Relaxed structures from a DFT study of W on Si's site at the Si core of the basal 90° Shockley partial in SiC (P63mc)

They can include metastable forms and reference structures, such as a clean host or a free molecule. Learned potentials proposed many of the starting structures, and made any amorphous part.

The defect in the dipole's cell (C448Si447W, net moment 2 μB), relaxed in r2SCAN:
896
Lattice="19.5304 -20.1947 -1.4829 17.7455 20.1947 1.5496 0 0 12.3107" pbc="T T T"
C 7.014 -2.98 -0.085
C 28.074 -2.635 -0.081
Si 5.337 -2.254 -0.105
C 19.112 -17.968 -0.038
Si 20.908 -17.344 -0.037
C 15.698 -15.415 -0.017
C 20.988 -15.45 -0.012
Si 17.469 -14.796 -0.011
Si 22.779 -14.827 -0.005
C 17.502 -12.905 0.012
C 22.815 -12.921 0.022
Si 15.737 -12.275 0.013
Si 21.042 -12.287 0.02
Si 26.389 -12.313 0.047
C 10.428 -10.417 0.023
C 15.735 -10.396 0.033
C 21.05 -10.392 0.04
Si 13.961 -9.779 0.032
Si 19.27 -9.76 0.041
C 8.647 -7.953 0.005
Si 10.419 -7.358 0.037
C 31.819 -5.316 0.025
Si 6.936 -4.853 -0.033
Si 28.155 -4.591 0.019
C 33.771 -2.81 -0.021
Si 32.014 -2.135 -0.033
C 26.398 -10.395 0.054
Si 24.616 -9.75 0.051
C 13.939 -7.901 0.051
C 19.245 -7.864 0.061
C 24.609 -7.834 0.067
C 29.972 -7.818 0.056
Si 15.693 -7.259 0.061
Si 21.016 -7.232 0.067
Si 26.391 -7.182 0.068
C 10.411 -5.509 0.061
C 15.64 -5.375 0.086
C 20.959 -5.341 0.089
C 26.365 -5.264 0.082
Si 12.137 -4.819 0.085
Si 17.387 -4.728 0.092
Si 22.727 -4.695 0.097
C 12.083 -2.934 0.133
C 17.272 -2.835 0.116
C 22.606 -2.801 0.126
Si 15.477 -2.219 0.126
Si 20.782 -2.188 0.121
Si 26.161 -2.075 0.118
C 20.57 -0.304 0.14
Si 18.765 0.323 0.13
Si 10.32 -2.407 0.156
C 15.252 -0.333 0.153
Si 13.426 0.279 0.199
Si 24.033 0.369 0.192
C 25.82 -0.224 0.29
C 9.897 -0.573 0.452
C 8.311 -0.558 1.101
C 29.712 -0.105 1.27
C 4.442 -2.876 1.446
Si 7.892 -2.392 1.441
Si 2.72 -2.213 1.449
C 2.937 -0.318 1.409
Si 4.764 0.293 1.363
Si 31.471 0.419 1.416
C 4.942 2.184 1.428
Si 6.781 2.768 1.438
Si 18.254 -17.33 1.504
C 23.66 -15.471 1.53
C 18.333 -15.439 1.525
Si 14.834 -14.777 1.525
Si 20.114 -14.811 1.531
C 14.857 -12.894 1.548
Si 13.091 -12.272 1.549
Si 7.767 -7.351 1.537
C 7.78 -5.495 1.52
C 31.121 -2.758 1.521
Si 34.688 -2.182 1.522
C 34.895 -0.287 1.485
Si 36.696 0.335 1.497
C 31.612 2.299 1.493
Si 33.378 2.896 1.508
Si 28.167 3.016 1.52
C 6.822 4.677 1.494
C 28.179 4.866 1.539
Si 29.948 5.45 1.536
Si 10.429 10.442 1.546
C 15.801 12.311 1.53
C 21.1 12.283 1.533
Si 17.586 12.932 1.527
Si 22.872 12.886 1.534
Si 12.244 12.978 1.529
C 17.648 14.825 1.504
C 22.91 14.763 1.51
Si 14.109 15.489 1.5
Si 19.439 15.452 1.499
C 19.563 17.349 1.467
Si 17.821 17.997 1.466
C 20.152 -12.912 1.555
C 25.489 -12.945 1.578
Si 18.384 -12.282 1.555
Si 23.712 -12.296 1.567
C 13.087 -10.406 1.567
C 18.387 -10.394 1.575
C 23.723 -10.391 1.584
Si 11.312 -9.807 1.565
Si 16.612 -9.765 1.576
Si 21.939 -9.756 1.584
Si 27.291 -9.745 1.596
C 11.3 -7.946 1.576
C 16.584 -7.876 1.596
C 21.921 -7.853 1.603
C 27.293 -7.814 1.604
Si 13.052 -7.298 1.592
Si 18.347 -7.243 1.603
Si 23.699 -7.213 1.609
Si 29.078 -7.161 1.594
C 13.017 -5.425 1.619
C 18.289 -5.356 1.626
C 23.653 -5.315 1.63
C 29.086 -5.199 1.585
Si 9.542 -4.918 1.601
Si 14.749 -4.752 1.629
Si 20.046 -4.715 1.633
Si 25.431 -4.651 1.636
Si 30.948 -4.647 1.563
W 29.136 -2.082 1.558
C 10.511 2.086 1.649
C 21.246 2.229 1.646
C 26.433 2.377 1.633
Si 12.304 2.77 1.648
Si 17.699 2.837 1.641
Si 22.985 2.876 1.644
C 12.237 4.674 1.605
C 17.614 4.726 1.612
C 22.92 4.76 1.609
Si 8.628 5.288 1.562
Si 14.02 5.333 1.604
Si 19.378 5.365 1.607
Si 24.664 5.428 1.594
C 8.637 7.221 1.556
C 13.992 7.241 1.579
C 19.339 7.258 1.583
C 24.643 7.298 1.576
C 29.954 7.32 1.557
Si 12.204 7.866 1.57
Si 17.558 7.88 1.578
Si 22.869 7.893 1.578
Si 28.179 7.92 1.561
C 12.206 9.781 1.552
C 17.551 9.771 1.557
C 22.856 9.765 1.562
Si 15.777 10.408 1.551
Si 21.089 10.396 1.555
Si 26.397 10.379 1.565
C 9.558 -3.087 1.666
C 14.649 -2.859 1.662
C 19.925 -2.822 1.657
C 25.327 -2.75 1.676
Si 12.866 -2.26 1.681
Si 18.119 -2.202 1.657
Si 23.467 -2.16 1.672
C 17.915 -0.316 1.671
C 23.212 -0.28 1.722
Si 16.103 0.309 1.683
Si 21.412 0.338 1.683
C 15.936 2.202 1.651
C 12.576 -0.377 1.764
Si 10.705 0.186 1.892
Si 26.63 0.522 1.86
Si 7.495 0.207 2.747
Si 28.855 0.523 2.774
C 5.624 -0.36 2.874
C 19.111 -17.968 3.041
Si 20.907 -17.345 3.041
Si 6.936 -4.853 3.044
C 7.014 -2.98 2.993
Si 5.337 -2.253 2.973
C 32.265 -0.252 2.978
Si 2.08 0.322 2.957
Si 34.056 0.355 3.022
C 7.688 2.106 2.967
C 2.247 2.214 2.98
C 34.217 2.245 3.045
C 29.005 2.384 3.038
Si 4.06 2.827 2.975
Si 30.769 2.94 3.039
Si 5.932 5.333 3.034
C 14.98 14.844 3.045
C 20.292 14.807 3.043
Si 22.073 15.422 3.04
Si 16.784 15.467 3.039
C 16.91 17.364 3.012
C 20.987 -15.451 3.066
C 15.691 -15.424 3.06
Si 17.465 -14.801 3.067
Si 22.779 -14.827 3.073
C 17.499 -12.908 3.089
C 22.815 -12.922 3.101
Si 15.736 -12.276 3.09
Si 21.042 -12.287 3.098
Si 26.389 -12.314 3.124
C 10.428 -10.417 3.1
C 15.735 -10.397 3.11
C 21.05 -10.392 3.118
C 26.398 -10.395 3.131
Si 13.961 -9.78 3.11
Si 19.27 -9.761 3.119
Si 24.615 -9.751 3.128
C 8.647 -7.953 3.082
C 13.939 -7.901 3.129
C 19.245 -7.865 3.139
C 24.607 -7.837 3.145
C 29.972 -7.819 3.132
Si 10.419 -7.358 3.115
Si 15.693 -7.259 3.138
Si 21.016 -7.233 3.145
Si 26.387 -7.186 3.148
C 10.411 -5.509 3.139
C 31.818 -5.316 3.108
C 33.768 -2.809 3.078
Si 32.01 -2.138 3.059
Si 9.546 2.693 3.139
C 9.529 4.628 3.119
C 14.935 4.711 3.149
C 25.546 4.827 3.133
C 30.812 4.814 3.069
Si 11.321 5.298 3.134
Si 16.709 5.354 3.145
Si 22.03 5.38 3.144
Si 27.301 5.464 3.088
C 11.311 7.222 3.111
C 16.671 7.252 3.121
C 21.995 7.266 3.121
C 27.294 7.325 3.098
Si 9.531 7.867 3.096
Si 14.885 7.874 3.115
Si 20.22 7.883 3.118
Si 25.52 7.911 3.111
C 9.536 9.791 3.085
C 14.882 9.774 3.094
C 20.208 9.767 3.098
C 25.511 9.771 3.105
Si 13.106 10.419 3.088
Si 18.439 10.404 3.092
Si 23.738 10.384 3.098
C 13.128 12.331 3.071
C 18.459 12.299 3.069
C 23.739 12.258 3.078
Si 14.922 12.947 3.066
Si 20.236 12.918 3.067
C 15.64 -5.376 3.164
C 20.959 -5.341 3.168
C 26.359 -5.274 3.166
Si 12.137 -4.819 3.162
Si 17.387 -4.728 3.17
Si 22.726 -4.695 3.176
Si 28.146 -4.599 3.154
C 12.083 -2.934 3.21
C 17.272 -2.835 3.194
C 22.606 -2.802 3.208
C 28.044 -2.669 3.222
Si 10.32 -2.407 3.233
Si 15.477 -2.219 3.203
Si 20.782 -2.188 3.2
Si 26.17 -2.083 3.245
C 15.252 -0.333 3.231
C 20.57 -0.304 3.218
Si 18.765 0.323 3.208
C 13.245 2.171 3.2
C 18.603 2.215 3.184
C 23.865 2.259 3.189
Si 15.018 2.819 3.184
Si 20.355 2.851 3.18
Si 25.572 2.963 3.17
C 20.275 4.737 3.151
Si 13.426 0.279 3.276
Si 24.045 0.371 3.272
C 25.844 -0.218 3.375
C 9.897 -0.573 3.53
C 8.311 -0.558 4.178
C 29.628 -0.207 4.371
Si 4.764 0.293 4.441
C 4.442 -2.876 4.524
Si 7.892 -2.392 4.519
Si 2.72 -2.213 4.527
C 2.938 -0.318 4.487
Si 31.42 0.384 4.498
C 4.942 2.184 4.506
Si 6.781 2.768 4.515
C 19.563 17.349 4.546
Si 17.821 17.997 4.547
C 18.016 19.893 4.519
Si 18.249 -17.332 4.581
C 23.66 -15.471 4.608
C 18.331 -15.441 4.602
Si 14.834 -14.777 4.603
Si 20.112 -14.812 4.608
C 14.857 -12.894 4.626
C 20.151 -12.913 4.632
Si 13.091 -12.273 4.627
Si 18.383 -12.283 4.632
Si 23.712 -12.296 4.646
C 13.087 -10.406 4.644
Si 11.312 -9.807 4.642
Si 7.767 -7.351 4.615
C 7.78 -5.496 4.598
Si 30.925 -4.661 4.641
C 30.999 -2.76 4.603
Si 34.688 -2.183 4.606
Si 29.197 -2.061 4.615
C 34.894 -0.289 4.567
Si 36.695 0.335 4.577
C 31.589 2.274 4.571
Si 33.364 2.882 4.585
Si 28.167 3.017 4.597
C 6.822 4.677 4.572
C 28.179 4.866 4.615
Si 8.628 5.288 4.639
Si 29.948 5.449 4.613
C 8.637 7.221 4.633
C 29.954 7.319 4.635
Si 12.204 7.866 4.648
Si 28.179 7.92 4.638
C 12.206 9.781 4.629
C 17.551 9.771 4.635
C 22.856 9.765 4.639
Si 10.429 10.441 4.622
Si 15.777 10.408 4.629
Si 21.089 10.396 4.633
Si 26.397 10.379 4.642
C 15.801 12.311 4.608
C 21.1 12.283 4.611
Si 17.586 12.932 4.605
Si 22.872 12.886 4.612
Si 12.244 12.977 4.607
C 17.648 14.825 4.583
C 22.91 14.763 4.588
Si 14.108 15.489 4.583
Si 19.439 15.452 4.577
C 25.489 -12.945 4.655
C 18.387 -10.395 4.653
C 23.723 -10.391 4.663
Si 16.611 -9.765 4.653
Si 21.939 -9.756 4.662
Si 27.29 -9.748 4.674
C 11.3 -7.946 4.654
C 16.584 -7.876 4.674
C 21.922 -7.853 4.681
C 27.293 -7.821 4.682
Si 13.051 -7.298 4.67
Si 18.347 -7.244 4.681
Si 23.699 -7.213 4.687
Si 29.079 -7.176 4.675
C 13.016 -5.425 4.697
C 18.288 -5.356 4.704
C 23.651 -5.315 4.71
C 29.091 -5.248 4.669
Si 9.542 -4.918 4.679
Si 14.749 -4.752 4.707
Si 20.046 -4.715 4.711
Si 25.427 -4.65 4.718
C 9.559 -3.087 4.744
C 14.648 -2.859 4.739
C 19.925 -2.822 4.736
Si 18.118 -2.202 4.735
C 17.915 -0.316 4.748
C 10.511 2.086 4.726
C 15.936 2.202 4.728
C 21.247 2.229 4.724
C 26.43 2.387 4.714
Si 12.304 2.77 4.725
Si 17.699 2.837 4.718
Si 22.986 2.875 4.722
C 12.237 4.673 4.682
C 17.614 4.726 4.689
C 22.92 4.759 4.687
Si 14.02 5.333 4.681
Si 19.379 5.365 4.685
Si 24.664 5.428 4.671
C 13.992 7.241 4.657
C 19.339 7.257 4.66
C 24.643 7.298 4.653
Si 17.558 7.88 4.656
Si 22.869 7.892 4.656
C 25.308 -2.751 4.77
Si 12.866 -2.26 4.759
Si 23.462 -2.159 4.758
C 12.576 -0.377 4.842
C 23.214 -0.28 4.798
Si 16.103 0.309 4.761
Si 21.414 0.338 4.76
Si 10.705 0.186 4.97
Si 26.624 0.542 4.959
Si 7.495 0.207 5.825
Si 28.836 0.546 5.874
C 5.625 -0.36 5.952
Si 2.081 0.322 6.035
C 7.688 2.106 6.045
C 19.108 -17.969 6.117
Si 20.906 -17.345 6.118
C 20.986 -15.451 6.143
C 15.691 -15.424 6.138
Si 17.464 -14.801 6.145
Si 6.936 -4.853 6.122
C 7.014 -2.98 6.071
C 33.742 -2.81 6.146
Si 5.338 -2.254 6.051
Si 31.972 -2.149 6.131
C 32.244 -0.263 6.052
Si 34.043 0.35 6.097
C 2.247 2.213 6.058
C 34.21 2.24 6.122
C 29.011 2.392 6.114
Si 4.06 2.827 6.053
Si 30.769 2.943 6.118
C 30.813 4.816 6.147
Si 5.932 5.333 6.112
C 13.128 12.33 6.149
C 18.459 12.299 6.147
Si 14.922 12.945 6.144
Si 20.236 12.918 6.145
C 14.981 14.841 6.124
C 20.292 14.807 6.121
Si 22.073 15.422 6.118
Si 16.784 15.466 6.118
C 16.91 17.363 6.094
Si 22.778 -14.827 6.151
C 17.499 -12.908 6.167
C 22.815 -12.922 6.178
Si 15.736 -12.276 6.168
Si 21.041 -12.287 6.176
Si 26.389 -12.314 6.202
C 10.428 -10.416 6.178
C 15.735 -10.397 6.187
C 21.05 -10.392 6.196
C 26.398 -10.396 6.209
Si 13.961 -9.779 6.187
Si 19.27 -9.761 6.196
Si 24.617 -9.748 6.206
C 8.647 -7.953 6.16
C 13.938 -7.901 6.206
C 19.245 -7.865 6.217
C 24.612 -7.831 6.222
C 29.974 -7.828 6.212
Si 10.419 -7.358 6.192
Si 15.693 -7.259 6.216
Si 21.016 -7.232 6.223
Si 26.395 -7.178 6.225
C 10.411 -5.509 6.216
C 15.64 -5.376 6.241
C 20.959 -5.341 6.246
C 26.377 -5.256 6.241
C 31.814 -5.316 6.184
Si 12.137 -4.819 6.24
Si 17.386 -4.728 6.247
Si 28.176 -4.579 6.203
C 28.164 -2.606 6.186
Si 9.546 2.693 6.217
C 9.529 4.628 6.196
C 14.935 4.711 6.227
C 20.275 4.737 6.228
C 25.545 4.83 6.211
Si 11.321 5.298 6.211
Si 16.709 5.354 6.223
Si 22.03 5.38 6.222
Si 27.3 5.465 6.165
C 11.311 7.222 6.189
C 16.671 7.252 6.198
C 21.995 7.266 6.198
C 27.294 7.325 6.175
Si 9.531 7.867 6.173
Si 14.885 7.874 6.193
Si 20.22 7.883 6.196
Si 25.519 7.91 6.188
C 9.537 9.79 6.162
C 14.882 9.773 6.171
C 20.208 9.767 6.175
C 25.511 9.771 6.182
Si 13.105 10.418 6.166
Si 18.439 10.403 6.17
Si 23.738 10.384 6.175
C 23.739 12.258 6.156
Si 22.726 -4.695 6.255
C 12.083 -2.934 6.288
C 17.27 -2.835 6.271
C 22.601 -2.801 6.289
Si 10.321 -2.407 6.311
Si 15.477 -2.219 6.281
Si 20.78 -2.188 6.279
Si 26.211 -2.077 6.297
C 15.252 -0.333 6.308
C 20.57 -0.304 6.295
Si 18.765 0.323 6.285
C 13.244 2.171 6.277
C 18.603 2.215 6.261
C 23.866 2.259 6.267
Si 15.018 2.819 6.262
Si 20.355 2.851 6.258
Si 25.57 2.968 6.251
Si 13.425 0.279 6.354
Si 24.044 0.368 6.351
C 25.839 -0.221 6.455
C 9.897 -0.574 6.608
C 8.311 -0.558 7.256
C 29.624 -0.194 7.453
Si 4.765 0.293 7.519
C 4.443 -2.876 7.602
Si 7.892 -2.392 7.596
Si 2.721 -2.214 7.604
C 2.939 -0.318 7.564
C 34.888 -0.29 7.64
Si 31.416 0.387 7.576
C 4.943 2.184 7.583
C 31.59 2.275 7.649
Si 6.781 2.768 7.593
C 6.822 4.677 7.649
C 19.563 17.349 7.624
Si 17.821 17.996 7.625
C 18.016 19.892 7.597
Si 18.25 -17.332 7.659
C 23.66 -15.471 7.686
C 18.331 -15.44 7.68
Si 14.835 -14.776 7.681
Si 20.113 -14.812 7.686
C 14.857 -12.893 7.703
C 20.151 -12.913 7.71
C 25.489 -12.945 7.733
Si 13.091 -12.272 7.704
Si 18.383 -12.283 7.71
Si 23.713 -12.295 7.723
C 13.087 -10.406 7.722
C 18.387 -10.394 7.73
C 23.724 -10.389 7.74
Si 11.312 -9.807 7.72
Si 16.611 -9.765 7.731
Si 21.94 -9.755 7.739
C 11.3 -7.946 7.731
Si 7.767 -7.351 7.692
Si 13.051 -7.298 7.747
Si 29.079 -7.172 7.748
C 7.78 -5.495 7.676
C 29.092 -5.238 7.738
Si 30.925 -4.659 7.72
C 31.002 -2.758 7.686
Si 34.676 -2.184 7.678
Si 29.21 -2.048 7.664
Si 36.692 0.334 7.652
Si 33.364 2.882 7.663
Si 28.167 3.02 7.675
C 28.179 4.868 7.692
Si 8.628 5.288 7.717
Si 24.663 5.429 7.749
Si 29.949 5.451 7.691
C 8.637 7.221 7.711
C 13.992 7.24 7.734
C 19.339 7.257 7.738
C 24.642 7.299 7.731
C 29.954 7.32 7.712
Si 12.205 7.865 7.726
Si 17.559 7.88 7.734
Si 22.869 7.893 7.733
Si 28.179 7.921 7.715
C 12.207 9.779 7.707
C 17.551 9.771 7.712
C 22.856 9.765 7.717
Si 10.43 10.438 7.702
Si 15.777 10.408 7.707
Si 21.089 10.396 7.711
Si 26.396 10.379 7.72
C 15.802 12.31 7.686
C 21.101 12.282 7.688
Si 17.586 12.931 7.682
Si 22.872 12.886 7.689
Si 12.243 12.975 7.685
C 17.649 14.824 7.661
C 22.91 14.763 7.665
Si 14.103 15.486 7.658
Si 19.439 15.452 7.655
Si 27.29 -9.747 7.751
C 16.584 -7.876 7.751
C 21.924 -7.851 7.758
C 27.294 -7.818 7.76
Si 18.347 -7.244 7.758
Si 23.702 -7.21 7.764
C 13.016 -5.425 7.775
C 18.288 -5.356 7.782
C 23.658 -5.311 7.786
Si 9.542 -4.918 7.757
Si 14.748 -4.752 7.785
Si 20.044 -4.715 7.788
Si 25.438 -4.646 7.79
C 9.559 -3.087 7.821
C 14.648 -2.859 7.817
C 19.921 -2.822 7.813
C 25.34 -2.747 7.83
Si 12.866 -2.26 7.837
Si 18.116 -2.202 7.812
Si 23.474 -2.158 7.827
C 17.915 -0.316 7.825
Si 16.102 0.309 7.838
Si 21.413 0.338 7.838
C 10.511 2.086 7.804
C 15.936 2.202 7.806
C 21.247 2.229 7.802
C 26.431 2.388 7.791
Si 12.304 2.77 7.803
Si 17.699 2.838 7.796
Si 22.986 2.875 7.8
C 12.237 4.673 7.76
C 17.614 4.726 7.767
C 22.92 4.759 7.765
Si 14.021 5.332 7.759
Si 19.378 5.365 7.762
C 12.576 -0.377 7.92
C 23.214 -0.28 7.876
Si 10.705 0.186 8.047
Si 26.622 0.542 8.038
Si 7.495 0.207 8.902
C 5.624 -0.36 9.029
Si 28.834 0.553 8.956
C 7.014 -2.98 9.148
Si 5.338 -2.254 9.128
C 32.244 -0.26 9.129
Si 2.082 0.322 9.111
C 7.688 2.106 9.123
C 2.247 2.214 9.134
Si 4.06 2.827 9.13
C 19.112 -17.968 9.194
Si 20.908 -17.344 9.195
C 20.988 -15.45 9.22
C 15.692 -15.422 9.216
Si 17.466 -14.8 9.222
Si 22.779 -14.826 9.228
C 17.5 -12.907 9.245
Si 15.737 -12.275 9.245
C 8.647 -7.953 9.238
Si 6.936 -4.853 9.2
C 33.744 -2.809 9.224
C 28.168 -2.601 9.231
Si 31.975 -2.147 9.208
Si 34.045 0.351 9.174
C 34.211 2.241 9.2
C 29.01 2.398 9.192
Si 30.77 2.945 9.196
C 30.814 4.818 9.224
Si 5.932 5.333 9.189
Si 27.3 5.468 9.242
C 9.536 9.789 9.24
C 14.883 9.773 9.249
Si 13.106 10.418 9.243
Si 18.439 10.403 9.247
C 13.128 12.33 9.227
C 18.459 12.299 9.225
C 23.739 12.258 9.234
Si 14.922 12.945 9.221
Si 20.236 12.917 9.223
C 14.979 14.842 9.2
C 20.293 14.806 9.199
Si 22.073 15.422 9.195
Si 16.783 15.466 9.195
C 16.902 17.364 9.168
C 22.815 -12.921 9.255
Si 21.042 -12.286 9.253
Si 26.389 -12.314 9.28
C 10.428 -10.416 9.256
C 15.735 -10.396 9.265
C 21.05 -10.391 9.273
C 26.398 -10.396 9.286
Si 13.961 -9.779 9.265
Si 19.27 -9.76 9.273
Si 24.617 -9.748 9.283
C 13.938 -7.901 9.284
C 19.246 -7.864 9.294
C 24.612 -7.83 9.3
C 29.974 -7.826 9.287
Si 10.419 -7.358 9.27
Si 15.693 -7.259 9.293
Si 21.017 -7.232 9.3
Si 26.396 -7.177 9.302
C 10.411 -5.508 9.294
C 15.64 -5.376 9.319
C 20.959 -5.341 9.322
C 26.379 -5.254 9.317
C 31.814 -5.314 9.262
Si 12.137 -4.819 9.318
Si 17.386 -4.728 9.325
Si 22.726 -4.695 9.329
Si 28.178 -4.575 9.272
C 17.271 -2.835 9.35
C 18.602 2.215 9.339
C 23.866 2.259 9.345
Si 9.546 2.693 9.294
Si 15.018 2.819 9.34
Si 20.354 2.851 9.335
Si 25.57 2.968 9.329
C 9.529 4.628 9.274
C 14.935 4.711 9.304
C 20.274 4.737 9.306
C 25.545 4.83 9.289
Si 11.321 5.298 9.289
Si 16.709 5.354 9.3
Si 22.03 5.381 9.3
C 11.311 7.221 9.267
C 16.671 7.252 9.276
C 21.995 7.266 9.276
C 27.294 7.327 9.252
Si 9.531 7.866 9.251
Si 14.885 7.873 9.27
Si 20.22 7.883 9.274
Si 25.519 7.911 9.266
C 20.208 9.767 9.253
C 25.51 9.772 9.26
Si 23.737 10.385 9.253
C 12.083 -2.934 9.366
C 22.602 -2.801 9.356
Si 10.32 -2.407 9.389
Si 15.477 -2.219 9.359
Si 20.779 -2.188 9.352
Si 26.213 -2.076 9.368
C 15.252 -0.333 9.386
C 20.568 -0.304 9.371
Si 13.426 0.279 9.432
Si 18.764 0.323 9.362
Si 24.042 0.368 9.429
C 13.244 2.171 9.355
C 25.839 -0.221 9.534
C 9.897 -0.574 9.685
C 8.311 -0.558 10.334
C 29.623 -0.186 10.531
C 2.938 -0.318 10.641
Si 4.764 0.293 10.596
Si 18.255 -17.329 10.735
C 4.442 -2.876 10.679
Si 7.892 -2.392 10.674
Si 2.72 -2.213 10.681
Si 34.691 -2.183 10.75
Si 29.215 -2.037 10.713
C 34.898 -0.289 10.712
Si 36.697 0.335 10.727
Si 31.423 0.391 10.656
C 4.942 2.184 10.661
C 31.592 2.279 10.727
Si 6.781 2.768 10.671
Si 33.367 2.884 10.741
C 6.822 4.677 10.727
C 17.649 14.824 10.736
C 22.91 14.763 10.743
Si 14.103 15.487 10.735
Si 19.44 15.452 10.732
C 19.564 17.349 10.699
Si 17.822 17.996 10.698
C 18.018 19.892 10.671
C 23.66 -15.47 10.763
C 18.334 -15.438 10.758
Si 14.837 -14.772 10.758
Si 20.114 -14.811 10.763
C 14.858 -12.891 10.781
C 20.152 -12.912 10.787
C 25.489 -12.944 10.811
Si 13.091 -12.272 10.782
Si 18.384 -12.282 10.787
Si 23.713 -12.295 10.8
C 13.087 -10.406 10.8
C 18.387 -10.393 10.808
C 23.723 -10.39 10.817
Si 11.312 -9.807 10.798
Si 16.611 -9.765 10.809
Si 21.939 -9.756 10.817
Si 27.29 -9.746 10.829
C 11.3 -7.946 10.809
C 16.584 -7.875 10.829
C 21.922 -7.853 10.836
C 27.294 -7.818 10.837
Si 7.767 -7.351 10.77
Si 13.051 -7.298 10.825
Si 18.347 -7.243 10.836
Si 23.7 -7.212 10.841
Si 29.079 -7.171 10.823
C 7.78 -5.495 10.753
C 29.093 -5.239 10.809
Si 9.542 -4.918 10.834
Si 30.927 -4.656 10.799
C 31.005 -2.752 10.766
Si 28.167 3.028 10.751
C 12.237 4.673 10.838
C 17.614 4.726 10.844
C 22.92 4.76 10.842
C 28.178 4.874 10.768
Si 8.628 5.288 10.795
Si 14.021 5.332 10.837
Si 19.378 5.365 10.84
Si 24.664 5.429 10.828
Si 29.949 5.453 10.769
C 8.637 7.221 10.789
C 13.992 7.24 10.812
C 19.339 7.257 10.816
C 24.643 7.299 10.809
C 29.954 7.322 10.79
Si 12.205 7.865 10.803
Si 17.559 7.88 10.812
Si 22.869 7.893 10.811
Si 28.179 7.92 10.794
C 12.207 9.779 10.785
C 17.551 9.771 10.79
C 22.856 9.765 10.795
Si 10.43 10.439 10.778
Si 15.777 10.408 10.784
Si 21.089 10.396 10.788
Si 26.396 10.379 10.798
C 15.802 12.31 10.763
C 21.101 12.282 10.766
Si 17.587 12.931 10.759
Si 22.872 12.886 10.767
Si 12.243 12.976 10.763
C 13.016 -5.425 10.852
C 18.289 -5.356 10.859
C 23.653 -5.314 10.862
Si 14.749 -4.752 10.863
Si 20.046 -4.715 10.866
Si 25.429 -4.649 10.863
C 9.558 -3.087 10.899
C 14.648 -2.859 10.895
C 19.925 -2.822 10.889
C 25.313 -2.751 10.89
Si 12.866 -2.26 10.915
Si 18.118 -2.202 10.89
Si 23.462 -2.159 10.897
C 17.915 -0.316 10.903
Si 16.103 0.309 10.916
Si 21.41 0.338 10.914
C 10.511 2.086 10.881
C 15.936 2.202 10.884
C 21.246 2.229 10.879
C 26.434 2.386 10.869
Si 12.304 2.77 10.881
Si 17.699 2.837 10.874
Si 22.984 2.876 10.877
C 12.576 -0.377 10.997
C 23.207 -0.28 10.951
Si 10.705 0.186 11.125
Si 26.625 0.539 11.117
Si 7.495 0.207 11.98
Si 28.85 0.573 12.041
C 5.624 -0.36 12.107
C 32.274 -0.252 12.197
Si 2.081 0.322 12.189
Si 34.061 0.355 12.246
C 7.688 2.106 12.2
C 2.247 2.214 12.212
Si 4.06 2.827 12.208
C 16.912 17.363 12.241
C 34.218 2.245 12.276
C 29.014 2.418 12.264
Si 30.775 2.952 12.273
C 30.816 4.823 12.302
Si 5.932 5.333 12.267
Si 27.301 5.465 12.322
C 11.311 7.222 12.344
C 27.294 7.325 12.331
Si 9.531 7.867 12.329
Si 14.885 7.874 12.348
Si 25.519 7.911 12.344
C 9.537 9.791 12.318
C 14.883 9.773 12.327
C 20.208 9.767 12.331
C 25.51 9.772 12.338
Si 13.106 10.418 12.32
Si 18.439 10.403 12.325
Si 23.738 10.385 12.331
C 13.128 12.33 12.303
C 18.459 12.299 12.302
C 23.739 12.258 12.311
Si 14.922 12.945 12.298
Si 20.236 12.918 12.3
C 14.981 14.841 12.276
C 20.292 14.807 12.276
Si 22.073 15.422 12.273
Si 16.785 15.466 12.271
C 13.244 2.171 12.433
C 18.603 2.215 12.417
C 23.863 2.259 12.422
Si 9.546 2.693 12.372
Si 15.018 2.819 12.417
Si 20.354 2.851 12.413
Si 25.57 2.965 12.406
C 9.529 4.628 12.352
C 14.935 4.711 12.382
C 20.275 4.737 12.384
C 25.546 4.828 12.367
Si 11.321 5.298 12.367
Si 16.709 5.354 12.378
Si 22.03 5.381 12.377
C 16.671 7.252 12.354
C 21.995 7.266 12.354
Si 20.22 7.883 12.351
C 18.017 19.893 13.75
